Calculated properties

La2CBr2 (#164), compare: mixture by RPBE against the same mixture => energy in RPBE above the mixture of its competing phases 116 meV per atom
Pa2Ru2Sn (#127), compare: mixture by RPBE against the same mixture => energy in RPBE above the mixture of its competing phases -29 meV per atom
I-Cu2WS4, compare: mixture by RPBE against the same mixture => energy in RPBE above the mixture of its competing phases -70 meV per atom
Al5C3N (#186), compare: mixture by RPBE against the same mixture => energy in RPBE above the mixture of its competing phases 48 meV per atom
Ba2(BO3)(NO3) (#59), compare: mixture by RPBE against the same mixture => energy in RPBE above the mixture of its competing phases 100 meV per atom
Li2CaSiO4 (#121), compare: mixture by RPBE against the same mixture => energy in RPBE above the mixture of its competing phases 4 meV per atom
KO3 (#140), compare: mixture by RPBE against the same mixture => energy in RPBE above the mixture of its competing phases 31 meV per atom
HfCo3B2 (P6/mmm), compare: mixture by RPBE against the same mixture => energy in RPBE above the mixture of its competing phases -53 meV per atom
LiLuGe2O6 (#163), compare: mixture by RPBE against the same mixture => energy in RPBE above the mixture of its competing phases 30 meV per atom
ZrNH (#216), compare: mixture by RPBE against the same mixture => energy in RPBE above the mixture of its competing phases 68 meV per atom
Sr2Ac6O11 (R-3m), compare: mixture by RPBE against the same mixture => energy in RPBE above the mixture of its competing phases 32 meV per atom
Cs3InH6 (#12), compare: mixture by RPBE against the same mixture => energy in RPBE above the mixture of its competing phases 83 meV per atom
Heusler YPd2Bi, compare: mixture by RPBE against the same mixture => energy in RPBE above the mixture of its competing phases 69 meV per atom
Sr3Ta5O15 (#123), compare: mixture by RPBE against the same mixture => energy in RPBE above the mixture of its competing phases 30 meV per atom
BeB2C2 (#59), compare: mixture by RPBE against the same mixture => energy in RPBE above the mixture of its competing phases 23 meV per atom
KClO4 (#62), compare: mixture by RPBE against the same mixture => energy in RPBE above the mixture of its competing phases 162 meV per atom
NaLi5(CO3)3 (P1), compare: mixture by RPBE against the same mixture => energy in RPBE above the mixture of its competing phases 25 meV per atom
Li4Pt3O8 (R-3m), compare: mixture by RPBE against the same mixture => energy in RPBE above the mixture of its competing phases 31 meV per atom
Mg2Ru5Sn3 (#12), compare: mixture by RPBE against the same mixture => energy in RPBE above the mixture of its competing phases 29 meV per atom
Rb2PdC2 (#164), compare: mixture by RPBE against the same mixture => energy in RPBE above the mixture of its competing phases 18 meV per atom
HfMoO4(TeO3) (#156), compare: mixture by RPBE against the same mixture => energy in RPBE above the mixture of its competing phases -18 meV per atom
LiSr2FeN2 (#136), compare: mixture by RPBE against the same mixture => energy in RPBE above the mixture of its competing phases 18 meV per atom
RbCu2Br3 (#63), compare: mixture by RPBE against the same mixture => energy in RPBE above the mixture of its competing phases -6 meV per atom
Th5Si3N (#193), compare: mixture by RPBE against the same mixture => energy in RPBE above the mixture of its competing phases 36 meV per atom